Simulation summary

## SiC adsorbate on Ru(0001)
rev-vdW-DF2 results
shortest C-Ru distance (adsorbate C, surface Ru): 1.96 Å
shortest Si-Ru distance (adsorbate Si, surface Ru): 2.44 Å
C–Si bond length in the adsorbate: 1.91 Å